Calculated properties

Within r2SCAN meta-GGA, polar orthorhombic (Pca21) Hf0.5Zr0.5O2 with La on 6.25% of the cation sites and Cl on 3.12% of the anion sites (0 GPa, Hf15Zr15La2O62Cl2 quasirandom supercell, single configuration) (remark: not checked against measurements) is found to have a B_VRH of 187 GPa and a Hill shear modulus, GH of 97 GPa.